Simulation summary

| crystal | space group | case | theory | remark | formation energy per atom [eV/atom] | observed |
|---|---|---|---|---|---|---|
| InAgSe2 | P3m1, #156 | - | PBEsol | - | -0.3 | InAgSe2 (I-42d): formation enthalpy = -241.8 kJ/mol |
| AlLiBr4 | Cmmm, #65 | - | PBEsol | - | -1.4 | - |
| 2H-WS2 | P63/mmc, #194 | two-dimensional (2D) nanosheet, 1 monolayer | SevenNet-l3i5 (machine-learned potential) | doubtful: it includes the strain energy of another functional's geometry | -0.8 | - |
| WSeTe | Pm, #6 | - | PBEsol | doubtful: it includes the strain energy of another functional's geometry | -0.3 | - |
| In4CuAg | I422, #97 | - | vdW-DF-cx | doubtful: it includes the strain energy of another functional's geometry | 0.0 | - |
| SnPb2Ge3 | I-4m2 | - | PET-OMat-S (machine-learned potential) | - | 0.2 | - |
| Al4P3As | Amm2 | - | PBE | - | -0.6 | - |
| Mo3WSeS5Te2 | Pm, #6 | - | PBE+D3(BJ) | - | -0.7 | - |